First-principles data

Si2Te3 [P6122], (10-10) surface
functional: r2SCAN
surface energy: 0.04 J/m²

LiNbB4(013) slab [No. 71]
functional: PBEsol
surface energy: 2.81 J/m²